Calculated properties

* H-covered Si(001)-2×1, strained by −3.0% in its plane, neutral C atom on Si's site, 2.22 nm² cell: r2SCAN+rVV10 average C–host bond length for C in the sixth atomic layer 1.98 angstrom, mean length of the C atom's bonds to the host (in the ninth atomic layer) 1.98 Å